First-principles data

SrLaInO4 (Pca21), substitutional tin on the indium site, in the growth environment that most promotes this defect | r2SCAN with HSE06 band edges (remark: further charges may be stable) | defect formation energy at the valence band maximum (q = +1): -2.55 eV | defect formation energy at the valence band maximum (q = -1): 5.04 eV
Cd3BeS4 (P-43m), N on S's site, in the growth that favours it most | r2SCAN with HSE06 band edges (remark: further charges may be stable) | defect formation energy at the valence band maximum (q = +3): 1.99 eV | defect formation energy at the valence band maximum (q = +2): 2.37 eV | defect formation energy at the valence band maximum (q = +1): 2.96 eV | defect formation energy at the valence band maximum (q = 0): 3.49 eV | defect formation energy at the valence band maximum (q = -1): 4.25 eV
3C-SiC (F-43m), Hf on Si's site, in the growth that favours it most | r2SCAN with HSE06 band edges | defect formation energy at the valence band maximum (q = 0): 3.27 eV
Ba3Lu4O9 (R32), lutetium-on-barium antisite defect, 3a position (0, 0, 0), optimal growth conditions for forming this defect | r2SCAN with HSE06 band edges (remark: The perfect crystal gains by a distortion that a defect or a carrier set off in another calculation, so it is probably unstable at 0 K, and these numbers are for the undistorted form; From another starting structure this defect rearranged the whole cell, so a lower form exists, its energies are upper limits, and its levels may be wrong) | defect formation energy at the valence band maximum (q = +1): -1.82 eV | defect formation energy at the valence band maximum (q = 0): 2.26 eV
wurtzite-stannite Ag2ZnSiS4, missing sulfur atom, 2a position (0, 0.39, 0.85), optimal growth conditions for forming this defect | r2SCAN with HSE06 band edges | defect formation energy at the valence band maximum (q = +2): 0.86 eV | defect formation energy at the valence band maximum (q = +1): 1.88 eV | defect formation energy at the valence band maximum (q = 0): 1.68 eV | defect formation energy at the valence band maximum (q = -1): 3.82 eV | defect formation energy at the valence band maximum (q = -2): 6.11 eV
SrHfSi3O9 (P-6c2), hydrogen at an interstitial site, in the growth environment that most promotes this defect | r2SCAN with HSE06 band edges | defect formation energy at the valence band maximum (q = +1): -2.13 eV | defect formation energy at the valence band maximum (q = 0): 3.07 eV | defect formation energy at the valence band maximum (q = -1): 6.35 eV
Y3Cu3Sb4 (I-43d), substitutional oxygen on the antimony site, in the growth environment that most promotes this defect | r2SCAN with HSE06 band edges | defect formation energy at the valence band maximum (q = +1): 3.71 eV | defect formation energy at the valence band maximum (q = 0): 4.01 eV | defect formation energy at the valence band maximum (q = -1): 4.52 eV | defect formation energy at the valence band maximum (q = -2): 5.32 eV | defect formation energy at the valence band maximum (q = -3): 6.16 eV
CdGa4As4Se (R3m), substitutional samarium on the cadmium site, in the growth environment that most promotes this defect | r2SCAN with HSE06 band edges | defect formation energy at the valence band maximum (q = +1): 0.89 eV | defect formation energy at the valence band maximum (q = 0): 1.99 eV